DFT results

r²SCAN+rVV10 predicts that VSb2Se4 (C2/m) has a pressure coefficient of the band gap dE_g/dP of -82.6 meV/GPa, a computed band gap volume deformation potential of 1.82 eV, a computed a_V (lowest direct gap) of 2.06 eV, a logarithmic volume derivative of the magnetic moment of 0.13 and a modulus of hydrostatic compression of 22.1 GPa.

r2SCAN meta-GGA gives VMoGaC (P-3m1) a plasma energy of 4.20 eV, an RMS Fermi velocity of 4.54 ×10⁵ m/s, a λ × ρ_0 of 13.8 ×10⁻¹⁶ Ω m², a minimum plasma energy ħω_p of 1.96 eV, a largest principal plasma frequency of 4.96 eV and an electrical resistivity times electron mean free path (ρ·λ) for transport along the best axis of 10.4 ×10⁻¹⁶ Ω m².

r2SCAN meta-GGA gives HoCoGe2 (Cmcm) a density of states at the Fermi level of 0.41 per eV per atom.

HSE06 hybrid DFT predicts that Ba3Rh(BO3)3 (R-3) has a computed E_g (direct) of 3.81 eV and a computed band gap in the presence of spin-orbit coupling of 3.80 eV.

HSE06 hybrid DFT gives CuGaTeS (Cc) a computed E_gap of 1.63 eV.

r²SCAN+rVV10 predicts that Tl3UGe2Se6 (C2/m) has an avg. Bader vol. (Tl) of 30.2 Å³, an avg. Bader vol. (U) of 20.0 Å³, an avg. Bader vol. (Ge) of 18.4 Å³ and an avg. Bader vol. (Se) of 30.1 Å³.

r²SCAN+rVV10 shifted to the HSE06 gap gives Te2Se (P63mc) an ordinary-ray index of refraction at a wavelength of 589 nm of 5.67 and a refractive index along the c axis at 589 nm of 8.24.

r²SCAN+rVV10 predicts that Bi2GeS4 (Pnma) has a b-axis hole effective mass of 0.65 m₀, a hole effective mass along c of 1.2 m₀ and a m*_h,a of 1.8 m₀.

r2SCAN meta-GGA gives Y3AgGa12 (P4/mmm) a second-order elastic constant C11 of 118 GPa, a second-order elastic constant C12 of 49.2 GPa, a second-order elastic constant C13 of 54.1 GPa, a second-order elastic constant C33 of 90.8 GPa, a second-order elastic constant C44 of 34.0 GPa and a second-order elastic constant C66 of 34.3 GPa.

r²SCAN+U predicts that Bi6Zn3Fe4O24 (P-1) has a Fe–O nearest-neighbor distance of 1.84 Å, a Zn–O nearest-neighbor distance of 1.87 Å and a Bi–O nearest-neighbor distance of 2.00 Å.

r2SCAN meta-GGA predicts that HfTiRh2Sb2 (Pm) has a computed E_g (direct) of 1.14 eV and a computed band gap in the presence of spin-orbit coupling of 1.01 eV.

r2SCAN meta-GGA predicts that MgW4Ir5 (P4/mmm) has a density of states at the Fermi level of 0.45 per eV per atom.

r2SCAN meta-GGA predicts that Tb2Al3Ge4 (Cmce) has a plasma energy of 3.58 eV, an RMS Fermi velocity of 6.44 ×10⁵ m/s, a λ × ρ_0 of 28.1 ×10⁻¹⁶ Ω m², a minimum plasma energy ħω_p of 1.84 eV, a largest principal plasma frequency of 5.07 eV and an electrical resistivity times electron mean free path (ρ·λ) for transport along the best axis of 17.4 ×10⁻¹⁶ Ω m².

r2SCAN meta-GGA gives Ta3Ir4Zn (P4/mmm) a L* of 77, an a* (CIELAB colour) of -1, a colour coordinate b* of -2 and a colour coordinate C* (CIELAB) of 2.

r²SCAN+rVV10 predicts that UI3Cl (C2/m) has a magnetic moment at the U site of 1.88 Bohr magnetons and a magnetic moment at the Cl site of -0.05 Bohr magnetons.

r2SCAN meta-GGA gives CrTh2N3 (Immm) a logarithmic volume derivative of the magnetic moment of 0.71 and a modulus of hydrostatic compression of 196 GPa.

r²SCAN+rVV10 predicts that K3Y2CrSe6 (C2/m) has an electron band mass of 3.60 m₀.

r2SCAN meta-GGA predicts that MnRh2Cu (P4/mmm) has a volume of 13.2 Å³/atom.

r2SCAN meta-GGA predicts that Ni2Ir (Cmcm) has a mean local plus induced spin moment per Ir atom of 0.41 Bohr magnetons.

r2SCAN meta-GGA gives Chevrel-phase PrMo6Se8 a ρλ figure of merit along the worst transport axis of 93.7 ×10⁻¹⁶ Ω m².

r2SCAN meta-GGA predicts that the 121Sb Mössbauer spectrum of AgSbOS (Pbcm) has a site-averaged isomer shift δ_IS (rel. to InSb) of -6.06 mm/s.

r2SCAN meta-GGA gives Ti4Cr2C3P3 (C2/c) a volume of 12.0 Å³/atom.

r²SCAN+rVV10 shifted to the HSE06 gap gives C22H30N4O12Zn3 (P-1) a refractive index n for 589 nm light polarised at 12° to the c axis of 1.56, a refractive index n at 32° from [010] (λ = 589 nm) of 1.70 and a refractive index at 589 nm nearly normal to the bc plane of 2.08.

r2SCAN meta-GGA predicts that Ta3Pd2Pt2 (Cmmm) has an avg. Bader charge (Ta) of 1.21 e, an avg. Bader charge (Pd) of -0.66 e and an avg. Bader charge (Pt) of -1.16 e.